Calculated properties

formula & system & theory & remark & result \\
\hline
free-standing (100) slab of tetragonal (P42/nmc) ZrO₂ with 8 cation layers & indexed with a = 3.6 Å, b = 3.6 Å, c = 5.2 Å, O adatoms in a peroxo configuration, 3 per 37 Å² cell on each face & one-shot HSE06 on r2SCAN+rVV10 orbitals and geometries & not checked against measurements; it may have no barrier to the lower form; only metastable; the k-mesh can miss a band edge & ionisation energy (mean of both faces) 7.18 eV; electron affinity averaged over both surfaces 2.24 eV; computed VBM–CBM gap (counting any surface states) 4.94 eV \\
a free-standing (-101) film of 8 cation layers cut from monoclinic (P21/c) HfO2 & with 4 H2O taken up on each face per 35 Å² cell & r2SCAN+rVV10 & not checked against measurements; some molecules are loosely bound and turn easily; sensitive to the arrangement of H; the k-mesh can miss a band edge & ionisation energy (mean of both faces) 6.13 eV; electron affinity averaged over both surfaces 1.49 eV; computed VBM–CBM gap (counting any surface states) 4.64 eV \\
slab model of the monoclinic Hf₀.₅Zr₀.₅O₂ (111) surface (P21/c, free-standing, 2 cation layers) & Hf/Zr alternating plane by plane, lateral cell relaxed, areas of the unrelaxed cut, unpassivated & HSE06 on r2SCAN+rVV10 geometries & not checked against measurements; the film left that phase as it relaxed, and what it became depends on the search; the k-mesh can miss a band edge & ionisation energy (mean of both faces) 8.49 eV; electron affinity averaged over both surfaces 2.69 eV; computed VBM–CBM gap (counting any surface states) 5.81 eV \\
free-standing fluorite-type CeO₂ (Fm-3m) nanosheet with (110) faces and 4 cation layers & adsorbate-free & r2SCAN+rVV10 & not checked against measurements; the k-mesh can miss a band edge & ionisation energy (mean of both faces) 5.22 eV; electron affinity averaged over both surfaces 3.35 eV; computed VBM–CBM gap (counting any surface states) 1.88 eV \\
(10-10) slab in vacuum with 5 cation layers cleaved from bulk wurtzite AlN (space group P6_3mc) & adsorbate-free & r2SCAN+rVV10 & not checked against measurements; the k-mesh can miss a band edge & ionisation energy (mean of both faces) 6.05 eV; electron affinity averaged over both surfaces 2.47 eV; computed VBM–CBM gap (counting any surface states) 3.58 eV \\
freestanding HfO₂ membrane with (001) faces and 6 cation layers, derived from the polar oIII polymorph (Pca2_1) & polar c axis, 1×2 supercell, 2 OH⁻ adsorbed on the positive surface and as many H⁺ on the negative, 1 Ca substituting for Hf and 1 O vacancy, all per 52 Å² cell, dopants in the central layers & one-shot HSE06 on r2SCAN+rVV10 orbitals and geometries & not checked against measurements; sensitive to the arrangement of H; the k-mesh can miss a band edge & ionization energy at the positive polar face 7.43 eV; ionisation energy at the polarisation's negative face 7.79 eV; χ (P⁺ surface) 1.97 eV; electron affinity (negative polarization face) 2.34 eV; computed VBM–CBM gap (counting any surface states) 5.45 eV \\
free-standing (101) slab of tetragonal (P42/nmc) HfO₂ with 6 cation layers & indexed on a 3.6 × 3.6 × 5.2 Å cell, bare, doped with 1 Y for Hf and 1 interstitial H per 45 Å² cell, dopants in the second cation layer & one-shot HSE06 on r2SCAN+rVV10 orbitals and geometries & not checked against measurements; the doped film is only metastable; the k-mesh can miss a band edge & IE (dopant-side face) 7.75 eV; ionisation energy of the far face 7.22 eV; E_EA at the dopant-side face 2.43 eV; electron affinity (EA) at the face farther from the dopants 1.90 eV; computed VBM–CBM gap (counting any surface states) 5.32 eV \\